| Compound | Symmetry | Theory | Result |
|---|---|---|---|
| InTaF6 | Fm-3m | DFT-r2SCAN | mean Bader atomic volume of indium 31.6 Å^3; mean Bader atomic volume of tantalum 8.7 Å^3; mean Bader atomic volume of fluorine 17.3 Å^3 |
| Fe5V6W | Immm | DFT-r2SCAN | mean Bader atomic volume of vanadium 10.7 Å^3; mean Bader atomic volume of tungsten 19.4 Å^3; mean Bader atomic volume of iron 14.6 Å^3 |
| Zn7In6 | R-3m | DFT-r2SCAN | mean Bader atomic volume of zinc 16.5 Å^3; mean Bader atomic volume of indium 25.5 Å^3 |
| SnGe4O9 | C2 | DFT-r2SCAN | mean Bader atomic volume of tin 22.6 Å^3; mean Bader atomic volume of germanium 7.1 Å^3; mean Bader atomic volume of oxygen 14.2 Å^3 |
| Pt2Sc | C2/m | DFT-r2SCAN | mean Bader atomic volume of scandium 9.5 Å^3; mean Bader atomic volume of platinum 19.9 Å^3 |
| AsGeTa | P4/nmm | DFT-r2SCAN | mean Bader atomic volume of tantalum 14.1 Å^3; mean Bader atomic volume of germanium 16.5 Å^3; mean Bader atomic volume of arsenic 20.2 Å^3 |
| C26H30O10 | P-1 | r2SCAN+rVV10 | mean Bader atomic volume of carbon 8.5 Å^3; mean Bader atomic volume of hydrogen 6.2 Å^3; mean Bader atomic volume of oxygen 15.2 Å^3 |
| AuLa4Se2Te | P2/m | r2SCAN+rVV10 | mean Bader atomic volume of lanthanum 23.8 Å^3; mean Bader atomic volume of gold 38.0 Å^3; mean Bader atomic volume of tellurium 40.4 Å^3; mean Bader atomic volume of selenium 33.5 Å^3 |
| B6Ba7O18Tl | R-3 | DFT-r2SCAN | mean Bader atomic volume of thallium 15.9 Å^3; mean Bader atomic volume of barium 24.1 Å^3; mean Bader atomic volume of boron 1.7 Å^3; mean Bader atomic volume of oxygen 16.2 Å^3 |
| IrRhTi | P63/mmc | DFT-r2SCAN | mean Bader atomic volume of titanium 8.6 Å^3; mean Bader atomic volume of rhodium 16.1 Å^3; mean Bader atomic volume of iridium 18.2 Å^3 |
| Al2Cu9La | I41/amd | DFT-r2SCAN | mean Bader atomic volume of lanthanum 20.7 Å^3; mean Bader atomic volume of copper 14.8 Å^3; mean Bader atomic volume of aluminum 7.8 Å^3 |
| Ca2Pd | Pnma | DFT-r2SCAN | mean Bader atomic volume of calcium 16.8 Å^3; mean Bader atomic volume of palladium 47.7 Å^3 |
| I4KRbTl2 | P2/m | r2SCAN+rVV10 | mean Bader atomic volume of rubidium 29.6 Å^3; mean Bader atomic volume of potassium 23.4 Å^3; mean Bader atomic volume of thallium 34.5 Å^3; mean Bader atomic volume of iodine 57.4 Å^3 |
| Br6CdRbU | P-31c | r2SCAN+U | mean Bader atomic volume of rubidium 30.7 Å^3; mean Bader atomic volume of cadmium 17.3 Å^3; mean Bader atomic volume of uranium 23.1 Å^3; mean Bader atomic volume of bromine 42.8 Å^3 |
| Cl12Ga2Pb5 | C2/m | r2SCAN+rVV10 | mean Bader atomic volume of lead 24.3 Å^3; mean Bader atomic volume of gallium 20.1 Å^3; mean Bader atomic volume of chlorine 30.1 Å^3 |
| C8H20AuClN4O2 | C2/c | r2SCAN+rVV10 | mean Bader atomic volume of nitrogen 13.6 Å^3; mean Bader atomic volume of hydrogen 5.1 Å^3; mean Bader atomic volume of gold 31.8 Å^3; mean Bader atomic volume of carbon 7.8 Å^3; mean Bader atomic volume of oxygen 16.1 Å^3; mean Bader atomic volume of chlorine 32.8 Å^3 |
| Zr4ZnP | P4/mcc | DFT-r2SCAN | mean Bader atomic volume of zirconium 18.7 Å^3; mean Bader atomic volume of zinc 20.3 Å^3; mean Bader atomic volume of phosphorus 20.3 Å^3 |
| Al3GePd3Pt | R3 | DFT-r2SCAN | mean Bader atomic volume of palladium 19.6 Å^3; mean Bader atomic volume of platinum 25.0 Å^3; mean Bader atomic volume of aluminum 6.2 Å^3; mean Bader atomic volume of germanium 14.2 Å^3 |
| Sc3MgIr4 | R-3m | DFT-r2SCAN | mean Bader atomic volume of scandium 9.3 Å^3; mean Bader atomic volume of magnesium 5.0 Å^3; mean Bader atomic volume of iridium 24.0 Å^3 |
| MnS6Ti3 | R-3 | DFT-r2SCAN | mean Bader atomic volume of manganese 10.8 Å^3; mean Bader atomic volume of titanium 9.1 Å^3; mean Bader atomic volume of sulfur 24.2 Å^3 |
| Rb4La3NpSe8 | R-3m | r2SCAN+rVV10 | mean Bader atomic volume of rubidium 29.0 Å^3; mean Bader atomic volume of lanthanum 22.4 Å^3; mean Bader atomic volume of neptunium 22.9 Å^3; mean Bader atomic volume of selenium 40.7 Å^3 |
| Si5Y6 | Ibam | DFT-r2SCAN | mean Bader atomic volume of yttrium 16.6 Å^3; mean Bader atomic volume of silicon 32.5 Å^3 |
| Pd7AuP2 | I4/mmm | DFT-r2SCAN | mean Bader atomic volume of palladium 15.7 Å^3; mean Bader atomic volume of gold 18.0 Å^3; mean Bader atomic volume of phosphorus 12.6 Å^3 |
| BiCu2HgLaO10Sr3 | P1 | r2SCAN+U | mean Bader atomic volume of strontium 16.3 Å^3; mean Bader atomic volume of lanthanum 17.7 Å^3; mean Bader atomic volume of bismuth 15.4 Å^3; mean Bader atomic volume of copper 8.4 Å^3; mean Bader atomic volume of mercury 23.2 Å^3; mean Bader atomic volume of oxygen 13.3 Å^3 |
| Ag4AuLa | F-43m | DFT-r2SCAN | mean Bader atomic volume of lanthanum 21.3 Å^3; mean Bader atomic volume of silver 18.6 Å^3; mean Bader atomic volume of gold 25.8 Å^3 |
| Mg3Rh2Sr | P6/mmm | DFT-r2SCAN | mean Bader atomic volume of strontium 20.1 Å^3; mean Bader atomic volume of magnesium 8.3 Å^3; mean Bader atomic volume of rhodium 40.1 Å^3 |
| In2MgPo4 | I-42m | r2SCAN+rVV10 | mean Bader atomic volume of magnesium 8.6 Å^3; mean Bader atomic volume of indium 27.2 Å^3; mean Bader atomic volume of polonium 50.2 Å^3 |
| Ag2Cl6NaY | R3 | r2SCAN+rVV10 | mean Bader atomic volume of sodium 8.9 Å^3; mean Bader atomic volume of silver 20.1 Å^3; mean Bader atomic volume of yttrium 13.9 Å^3; mean Bader atomic volume of chlorine 30.5 Å^3 |
| pyrochlore cadmium niobate | - | DFT-r2SCAN | mean Bader atomic volume of cadmium 15.2 Å^3; mean Bader atomic volume of niobium 8.7 Å^3; mean Bader atomic volume of oxygen 13.2 Å^3 |
| Cu2GeS2Se2Zn | Fmm2 | DFT-r2SCAN | mean Bader atomic volume of copper 14.3 Å^3; mean Bader atomic volume of zinc 14.0 Å^3; mean Bader atomic volume of germanium 14.9 Å^3; mean Bader atomic volume of selenium 27.5 Å^3; mean Bader atomic volume of sulfur 24.1 Å^3 |
| Ti4Fe3Co2 | P-3m1 | DFT-r2SCAN | mean Bader atomic volume of titanium 10.1 Å^3; mean Bader atomic volume of iron 15.6 Å^3; mean Bader atomic volume of cobalt 16.2 Å^3 |
| AlLaO6Te | P-31c | DFT-r2SCAN | mean Bader atomic volume of lanthanum 19.1 Å^3; mean Bader atomic volume of aluminum 3.2 Å^3; mean Bader atomic volume of tellurium 8.4 Å^3; mean Bader atomic volume of oxygen 14.3 Å^3 |